DFT results

1. Mo3Te4Se2 (space group P-6m2, No. 187): r2SCAN+rVV10 n(Se 4p) per atom summed over filled states 4.2, Se 4p-band center vs. VBM (occupied states) -3.68 eV
2. ScIrGa5 (space group P4/mmm, No. 123): r2SCAN meta-GGA n(Sc 3d) per atom summed over filled states 2.1, barycentre of the filled part of the Sc 3d band referenced to the Fermi energy -2.48 eV, n(Ir 5d) per atom summed over filled states 8.1, barycentre of the filled part of the Ir 5d band referenced to the Fermi energy -3.52 eV, n(Ga 4s) per atom summed over filled states 1.1, barycentre of the filled part of the Ga 4s band referenced to the Fermi energy -6.94 eV
3. ZrNiGe (space group Pnma, No. 62): r2SCAN meta-GGA n(Ge 4p) per atom summed over filled states 3.2, barycentre of the filled part of the Ge 4p band referenced to the Fermi energy -3.48 eV
4. CoSn4 (space group I4_1/acd, No. 142): r2SCAN meta-GGA n(Co 3d) per atom summed over filled states 8.1, barycentre of the filled part of the Co 3d band referenced to the Fermi energy -1.59 eV, n(Sn 5s) per atom summed over filled states 1.5, barycentre of the filled part of the Sn 5s band referenced to the Fermi energy -7.14 eV, n(Sn 5p) per atom summed over filled states 2.5, barycentre of the filled part of the Sn 5p band referenced to the Fermi energy -3.50 eV
5. Ca2Pd3SnGe4 (space group P-4m2, No. 115): r2SCAN meta-GGA n(Pd 4d) per atom summed over filled states 9.3, barycentre of the filled part of the Pd 4d band referenced to the Fermi energy -3.54 eV, n(Sn 5s) per atom summed over filled states 1.3, barycentre of the filled part of the Sn 5s band referenced to the Fermi energy -8.14 eV, n(Sn 5p) per atom summed over filled states 2.6, barycentre of the filled part of the Sn 5p band referenced to the Fermi energy -4.26 eV
6. Rh2PdPt3 (space group P4/mmm): r2SCAN meta-GGA n(Rh 4d) per atom summed over filled states 8.1, barycentre of the filled part of the Rh 4d band referenced to the Fermi energy -2.89 eV, n(Pd 4d) per atom summed over filled states 9.2, barycentre of the filled part of the Pd 4d band referenced to the Fermi energy -2.75 eV, n(Pt 5d) per atom summed over filled states 8.9, barycentre of the filled part of the Pt 5d band referenced to the Fermi energy -3.59 eV
7. La3Pt2Sn4 (space group C2/m, No. 12): r2SCAN meta-GGA n(La 5d) per atom summed over filled states 2.0, barycentre of the filled part of the La 5d band referenced to the Fermi energy -2.14 eV, n(La 4f) per atom summed over filled states 0.2, barycentre of the filled part of the La 4f band referenced to the Fermi energy -1.49 eV, n(Pt 5d) per atom summed over filled states 9.0, barycentre of the filled part of the Pt 5d band referenced to the Fermi energy -3.12 eV
8. Mg8Rh2Ag (space group Cmmm, No. 65): r2SCAN meta-GGA n(Rh 4d) per atom summed over filled states 8.9, barycentre of the filled part of the Rh 4d band referenced to the Fermi energy -2.18 eV, n(Ag 4d) per atom summed over filled states 9.9, barycentre of the filled part of the Ag 4d band referenced to the Fermi energy -5.41 eV
9. C18H30O2 (space group P-1, No. 2): r2SCAN+rVV10 n(C 2p) per atom summed over filled states 2.9, C 2p-band center vs. VBM (occupied states) -5.22 eV, n(H 1s) per atom summed over filled states 0.7, H 1s-band center vs. VBM (occupied states) -5.41 eV, n(O 2p) per atom summed over filled states 4.2, O 2p-band center vs. VBM (occupied states) -5.04 eV
10. C6H16Cu2N2O12 (space group P-1): r2SCAN+rVV10 n(N 2p) per atom summed over filled states 3.6, N 2p-band center vs. VBM (occupied states) -4.22 eV, n(H 1s) per atom summed over filled states 0.4, H 1s-band center vs. VBM (occupied states) -6.92 eV, n(Cu 3d) per atom summed over filled states 9.2, Cu 3d-band center vs. VBM (occupied states) -1.73 eV
11. PtRhTe2 (space group Amm2): r2SCAN meta-GGA n(Te 5p) per atom summed over filled states 4.0, barycentre of the filled part of the Te 5p band referenced to the Fermi energy -4.29 eV
12. Zr2Rh3Sn2 (space group R3m): r2SCAN meta-GGA n(Sn 5p) per atom summed over filled states 2.9, barycentre of the filled part of the Sn 5p band referenced to the Fermi energy -3.59 eV